1. amorphous SiO₂ with 4.1×10¹⁴ OH/cm², bis(cyclopentadienyl)cobalt adsorbed on a full inhibitor layer of (dimethylamino)trimethylsilane (bound by SiMe3(NMe2) + H* → SiC3H9* + C2H7N; 2.8 per nm²), less one molecule per cell,, 1.45 nm² cell: transition-state theory on optB88-vdW//r2SCAN+rVV10 (remark: not checked against measurements; one patch of a glass that a learned potential made; the slab has a lower form; with estimated vibrations) Arrhenius desorption activation energy of the intact molecule at 250 °C 0.82 eV, log10 of the rate constant for non-dissociative desorption in s⁻¹ at 150 °C 6.3, log10 of the rate constant for non-dissociative desorption in s⁻¹ at 250 °C 8.2, log10 of the rate constant for non-dissociative desorption in s⁻¹ at 350 °C 9.5